{"compound": "Co2Ni5Ir", "space_group": "No. 139", "method": "r²SCAN", "density of states within about 0.4 eV of the Fermi level [states/eV per atom]": 0.960, "spin polarisation near the Fermi level [%]": -63.10, "largest spin moment on one atom [μB]": 2.051}
{"compound": "UPdGa", "space_group": "P31m", "system": "neutral U vacancy, 27-atom cell, from the pure elements", "method": "LDA", "remark": "doubtful: it includes the strain energy of another functional's geometry", "defect formation energy [eV]": 1.35}
{"compound": "Ga3Al10Zn2P6As9", "space_group": "Cm", "system": "far pair", "method": "PET-OMAD-S+D3(BJ) (machine-learned potential)", "interaction energy of the pair (negative for attraction) [eV]": 0.302}
{"compound": "ZrTiWSi2", "space_group": "No. 65", "method": "PET-OMAD-S (machine-learned potential)", "bulk modulus [GPa]": 171}
{"compound": "Ca2Rh3P", "space_group": "No. 166", "system": "neutral rhodium vacancy (VRh), relative to the pure elements, supercell of 24 atoms", "method": "HSE", "remark": "doubtful: it includes the strain energy of another functional's geometry", "defect formation energy [eV]": 1.49}
{"compound": "MgCdTe2(010) surface", "space_group": "No. 12", "system": "film 6.3 angstroms in thickness", "method": "GGA-PBEsol", "work function [eV]": 4.65}
{"compound": "Pb2FeTaO6 (lead iron tantalate)", "space_group": "No. 87", "system": "(100) facet, film 8.4 angstroms in thickness", "method": "rMS-RPBEl", "remark": "not the ground state", "net moment [μB per atom]": 0.50}
{"compound": "RuNi2Cu", "space_group": "No. 8", "system": "zinc incorporated on the copper sublattice (ZnCu), 1-in-9 replacement", "method": "r²SCAN", "density of states within about 0.4 eV of the Fermi level [states/eV per atom]": 1.091, "spin polarisation near the Fermi level [%]": -30.07, "largest spin moment on one atom [μB]": 0.796}
{"compound": "Cs6GaBAs4", "space_group": "No. 5", "method": "GGA-PBEsol", "transverse speed of sound in a polycrystal [km/s]": 0.988, "elastic Debye temperature [K]": 96.47}
{"compound": "Pb4CdS5(100) surface", "space_group": "No. 71", "system": "film 8.2 angstroms in thickness", "method": "LDA", "ionization potential [eV]": 4.91}
{"compound": "TaIrO4", "space_group": "C2/m", "method": "GGA-PBEsol", "lowest optical phonon at the zone centre (negative if imaginary) [cm⁻¹]": 53.84}
{"compound": "WMoSi4C6", "space_group": "No. 156", "system": "boron incorporated on the silicon sublattice (BSi) (site 1 of 4), 1-in-16 replacement", "method": "PET-OMAD-S (machine-learned potential)", "substitution energy [eV]": 1.59}
{"compound": "GdNbO4", "space_group": "C2/c", "system": "(110) surface, 9.6 Å film", "method": "r²SCAN", "electron affinity [eV]": 1.56}
{"compound": "CePd2Al3In5", "space_group": "Cm", "method": "PET-OMat-S (machine-learned potential)", "volume [Å³ per atom]": 21.7}
{"compound": "Rb2CuF5", "space_group": "No. 123", "system": "neutral copper vacancy (VCu), relative to the pure elements, supercell of 32 atoms", "method": "SevenNet-0+D3(BJ) (machine-learned potential)", "defect formation energy [eV]": 6.12}
{"compound": "MoTlOCl4", "space_group": "C2", "system": "sheet, 1 layer", "method": "r²SCAN+rVV10", "largest spin moment on one atom [μB]": 0.471}
{"compound": "MgZn4O5", "space_group": "No. 71", "method": "SevenNet-l3i5 (machine-learned potential)", "shear modulus (Hill average) [GPa]": 64.42, "Young's modulus (Hill average) [GPa]": 171.1, "Poisson's ratio (Hill average)": 0.328, "longitudinal speed of sound in a polycrystal [km/s]": 6.465, "transverse speed of sound in a polycrystal [km/s]": 3.272, "elastic Debye temperature [K]": 505.3}
{"compound": "YScAs", "space_group": "P4/nmm", "system": "(001) surface, 15.5 Å film", "method": "r²SCAN+SOC", "density of states within about 0.2 eV of the Fermi level [states/eV per atom]": 0.875}
{"compound": "HfTiMo2N2", "space_group": "Pm", "system": "neutral Hf-on-Ti antisite, 24-atom cell, from the pure elements", "method": "GGA-PBEsol", "defect formation energy [eV]": 0.40}
{"compound": "ZnC4H4O4", "space_group": "No. 5", "system": "neutral oxygen vacancy (VO) (site 2 of 2), relative to the pure elements, supercell of 52 atoms", "method": "SevenNet-0 (machine-learned potential)", "defect formation energy [eV]": 3.94}
{"compound": "Ca4AlSn3", "space_group": "No. 15", "method": "LDA", "density of states within about 0.4 eV of the Fermi level [states/eV per atom]": 0.286}
{"compound": "Ti2MoGa2(100) surface", "space_group": "No. 127", "system": "film 13.5 angstroms in thickness", "method": "r²SCAN", "density of states within about 0.2 eV of the Fermi level [states/eV per atom]": 0.860}
{"compound": "A15 Ta3Au", "space_group": "Pm-3n", "system": "Y substituting for Au, 1 in 8", "method": "MACE-MPA-0 (machine-learned potential)", "substitution energy [eV]": 2.47}
{"compound": "Ag2GeSiS4", "space_group": "No. 31", "method": "LAK", "remark": "doubtful: it includes the strain energy of another functional's geometry", "energy of formation [eV per atom]": -0.46}